Calculated properties

We ran HSE06 with r2SCAN's spin-orbit shift on HfS3 on MoSi2N4 and found that its computed band gap E$_{g}$ of the bottom layer is 2.396 eV and its computed band gap E$_{g}$ of the top layer is 1.937 eV.

When a film of InPO$_{4}$(010) on MgF$_{2}$(101) is calculated with r2SCAN+rVV10 with HSE06 band edges, the valence band discontinuity ΔE$_{v}$ (positive if higher in the film) is 1.60 eV and the conduction band discontinuity ΔE$_{c}$ (positive if higher in the film) is -3.50 eV.

We ran r2SCAN+rVV10 with HSE06 band edges on Sb(0001) on Ta2O5(110) (B-type pentoxide structure) and found that its Schottky barrier height for electrons is 2.42 eV.

We ran r2SCAN on Ni$_{5}$Ga$_{3}$/Si(001) and found that its interface energy E$_{int}$ is 0.05 J/m².

We ran HSE06 on Ga in place of Si at the interface of SiO2 on Si(001), graded model (1.69×10¹⁴ per cm²) (remark: includes band bending; an idealized interface; this method failed its lab check) and found that its dopant-induced potential step at the SiO$_{2}$/Si interface (positive when SiO$_{2}$ bands rise relative to Si) is 0.41 eV.

When Hf$_{2}$Ga/AlN(000$\bar{1}$) is calculated with r2SCAN, the interface energy E$_{int}$ is 1.53 J/m².

When In0.1875Al0.8125Sb/AlAs0.3125Sb0.6875 on InAs(001) is calculated with HSE06+SOC, the conduction band discontinuity ΔE$_{c}$ (positive if higher in the second layer) is -0.151 eV, the valence band discontinuity ΔE$_{v}$ (positive if higher in the first layer) is 0.281 eV, the computed band gap E$_{g}$ of the first layer is 1.271 eV and the computed band gap E$_{g}$ of the second layer is 1.401 eV.

We ran r2SCAN+rVV10 on VNi$_{3}$(112) deposited on SiO$_{2}$(101) [I$\bar{4}$2d] (remark: this method failed a lab check: work of separation) and found that its interface separation energy is 1.63 J/m².

When a Zn$_{0.625}$Hg$_{0.375}$S/Ga$_{0.625}$In$_{0.375}$P heterostructure, (110) orientation, at the in-plane lattice constant of Ge is calculated with HSE06+SOC (remark: this method failed a lab check: barrier for electrons), the conduction band discontinuity ΔE$_{c}$ (positive if higher in the second layer) is 0.759 eV.

We ran r2SCAN+rVV10 on NbGa$_{3}$(112) deposited on NdN(100) and found that its minimum distance across the interface d$_{min}$ is 2.00 Å and its interface dipole potential step ΔV is 1.76 eV.

When monolayer MoSeTe stacked on monolayer PdSe$_{2}$ is calculated with r2SCAN+rVV10, the E$_{bind}$ is 16.39 meV Å⁻², the interlayer distance is 3.51 Å and the potential step due to the interface dipole is -0.152 eV.

When AuSn/Si(001) is calculated with r2SCAN, the interface energy E$_{int}$ is 0.55 J/m².